First-principles data

Crystal; Symmetry; Method; Largest linear electro-optic coefficient at constant strain [pm/V]; Largest product of refractive index cubed and clamped Pockels coefficient [pm/V]; n³r^S/ε in the optimum orientation (ε ∥ applied field) [pm/V]
GaAlSe3; R3m; at 0 K, r²SCAN+rVV10; 10.15; 177.6; 22.69